DFT results

DFT (r2SCAN) predicts that manganese diselenide (#58) has a total magnetic moment per atom of 0.0 μ_B/atom. Experiment gives MnSe2 (P-3m1) a saturation moment per atom of 1.3 μB (monolayer, film, approximate, MBE-grown on GaSe-seeded GaAs). r2SCAN+rVV10 gives AgC₂Sb (#11) a total magnetic moment per atom of 0.0 μ_B/atom.